{"compound": "δ-phase ZnCl2(100)", "system": "ligand transfer Cl* + H(Me2amd) → Me2amd* + HCl (Me2amd = N,N'-dimethylacetamidinate), which hands Me2amd to a top Zn atom (originally bonded to 4 Cl), surface area of 1.82 nm² per cell", "method": "r2SCAN+rVV10", "remark": "other bonds change too; the product has a lower form", "ZPE correction to the reaction energy (separated reactants → separated products) [eV]": -0.16}
{"compound": "surface-bound CHCHCCHCH on silicon-terminated NiSi2(111)", "method": "optB88-vdW//rev-vdW-DF2", "remark": "the same calculation in rev-vdW-DF2 missed its lab check", "E_form using CH4 gas and H2 gas as references [eV]": 5.66}
{"compound": "gas-phase reaction Hf(iPr)4 → Hf(iPr)3 + iPr", "method": "PBE0-D3(BJ)", "remark": "not checked against measurements", "bond dissociation enthalpy (BDE) at 298 K [kJ mol⁻¹]": 291.7, "ΔrS(298 K, 1 bar) [J/(mol K)]": 209}
{"compound": "diamond cubic silicon", "space_group": "Fd-3m, #227", "system": "gold–hydrogen defect pair (Au_Si–H_i), charge 0, spin 1, about Cs symmetry, nucleus: Si with 4 Si at 2.36 Å, 5.97 Å from the atom with the most spin, mean of 2 alike", "method": "r2SCAN on HSE06 geometries", "remark": "the ground state is unsure; the isotropic part lacks core polarization", "²⁹Si a_iso [MHz]": -12.9, "A_dip(²⁹Si) (A∥ = A_iso + 2A_dip) [MHz]": -2.39}
{"compound": "free-standing (110) film of 3 cation layers cut from zinc blende (F-43m) ZnO", "system": "clean slab, indexed to a 4.5 × 4.5 × 4.5 Å bulk cell", "method": "r2SCAN+rVV10", "remark": "not checked against measurements", "in-plane polar displacement of cations relative to anions at the film centre (magnitude) [Å]": 0.126, "magnitude of the out-of-plane cation–anion polar displacement at the film center [Å]": 0.000}
{"compound": "gas-phase reaction GaMe3 + HF → GaMe2F + CH4", "method": "transition-state theory on CCSD(T)//PBE0-D3(BJ)", "remark": "not checked against measurements; the barrier from the reactants' complex may be much higher", "log10(k_obs/s⁻¹) under pseudo-first-order conditions, 100 Pa co-reactant, 200 °C": 0.4, "log10(k_obs/s⁻¹) under pseudo-first-order conditions, 100 Pa co-reactant, 300 °C": 0.9, "log10(k_obs/s⁻¹) under pseudo-first-order conditions, 100 Pa co-reactant, 400 °C": 1.2}
{"compound": "O vacancy near the interface of a SiO2 layer on top of Si3N4", "system": "site in the amorphous SiO2 film, 4.1 Å off interface 2, CN = 2 (Si)", "method": "TASK", "remark": "one site in one model; a metastable level in HSE06; not converged with the cell's size; the same calculation in HSE06 missed its lab check", "(0/-1) charge transition level above the VBM of amorphous Si3N4 [eV]": 1.58}
{"compound": "(2,4-dimethylpentadienyl)(ethylcyclopentadienyl)ruthenium adsorbed on amorphous Si3N4 with 4.3 NH2 and 4.3 NH per nm²", "system": "not dissociated, surface concentration 0.86E14 cm-2", "method": "r2SCAN+rVV10", "remark": "not checked against measurements; one small patch, and a learned potential made the glass; the surface is metastable, as it has a lower form", "energy of adsorption, negative when adsorption is favorable [eV]": -0.96}
{"compound": "NiCo2S4", "space_group": "Fd-3m", "system": "r2SCAN structure", "method": "PBEsol + Boltzmann transport with a constant mean free path", "remark": "not checked against measurements", "transverse ordinary magnetoresistance Δρ/ρ0 (three-axis mean, B × mean free path = 100 T·nm) [%]": 2.2, "transverse ordinary magnetoresistance Δρ/ρ0 (three-axis mean, B × mean free path = 1000 T·nm) [%]": 53, "longitudinal orbital MR ratio [ρ(B) − ρ(0)]/ρ(0) at Bℓ = 100 T nm, three-axis mean [%]": 0.70, "longitudinal orbital MR ratio [ρ(B) − ρ(0)]/ρ(0) at Bℓ = 1000 T nm, three-axis mean [%]": 10}
{"compound": "ZrO2:Al (Pca2₁, 6.25% cation-site substitution, 1.56% of O sites vacant for charge balance)", "system": "single-domain (111) epitaxial film at 0% in-plane biaxial strain, single Zr30Al2O63 SQS, 1 ∥ long axis, 3 ∥ polarization defined relative to the fluorite phase", "method": "r²SCAN", "remark": "not checked against measurements; functionals disagree widely", "e33 [C/m²]": -1.15}
{"compound": "a Si dangling bond (backed by one Ge, one O and one Si) with added H near the interface of HfO2/SiO2 on Si0.5Ge0.5(001) strained to Si", "system": "0.4 Å into the Si0.5Ge0.5 from interface 4, the lower (001) face of Si0.5Ge0.5 against SiO2", "method": "r²SCAN", "remark": "one site in one model; this method missed its lab check", "silicon-hydrogen bond length, charge state 0 [Å]": 1.488, "harmonic Si–H stretching wavenumber in charge state 0 [cm^-1]": 2178, "anharmonic Si-H stretch vibration wavenumber, q = 0 [cm^-1]": 2107, "harmonic ω(Si-D) at charge state 0 [cm^-1]": 1567, "Si-D stretch frequency including anharmonicity, defect charge 0 [cm^-1]": 1530}
{"compound": "CH3NC(CH3)NCH2(ads) → CH3NC(CH3)NCH(ads) + H(ads) on the Ru(10-15) surface", "method": "optB88-vdW//rev-vdW-DF2", "remark": "not checked against measurements", "reaction energy relative to isolated adsorbed species, without coadsorbate interactions [eV]": 0.04}
{"compound": "OCHC(O)O/Cu(111) adsorption system", "method": "RPBE//rev-vdW-DF2", "remark": "the same calculation in rev-vdW-DF2 missed its lab check", "energy of formation from H2O(g), CH4(g) and H2(g) [eV]": 4.93}
{"compound": "gas-phase F-loss channel [SnOF2]⁺ → [SnOF]⁺ + F", "method": "ωB97M-V//ωB97X-D3(BJ)", "remark": "not checked against measurements; a ground state's spin is unsure", "D(0 K) [eV]": 3.11}
{"compound": "threefold-coordinated Ge defect (bonded to three Ge) to which F is added, near the interface of Al2O3 on (001)-oriented Ge", "system": "0.3 Å deep in Ge, interface 1, top Al2O3/Ge(001) interface", "method": "HSE06", "remark": "one site in one model; includes a wider rearrangement of the stack; the site was built around H, so may be tight; a lower structure may be missing; the passivant also bonds to other atoms; not checked against measurements", "BE w.r.t. interstitial F at 7.1 Å into Ge (BE > 0 if bound, EF = E_VBM of Ge) [eV]": 1.19, "BE vs. interstitial F at depth 7.1 Å in Ge (EF at Ge midgap, positive = bound) [eV]": 1.30, "binding energy EB in the n-type limit (EF at the Ge CBM, reference: F interstitial 7.1 Å into the Ge, positive means bound) [eV]": 1.30}
{"compound": "Cl_ad on Rh(211)", "method": "optB88-vdW//rev-vdW-DF2", "remark": "the same calculation in rev-vdW-DF2 missed its lab check", "Ead (negative = bound) [eV]": -3.84, "E_form using HCl gas and H2 gas as references [eV]": -1.63}